Formula, Symmetry, System, Theory, Remark, "E_HOMO − E_VBM(bulk), with bulk Eg = 2.09 eV [eV]", "Energy of the lowest empty state with respect to the top of the bulk valence band, at a bulk energy gap of 2.09 eV [eV]"
aluminium arsenide, #216, "screw-oriented perfect dislocation, Burgers vector 1/2⟨110⟩, line along ⟨110⟩, core structure: shuffle set, in the middle of a six-membered ring, dipole array with cores 20 Å apart", HSE06 on r2SCAN geometries, this method missed its lab check, 0.25, 1.95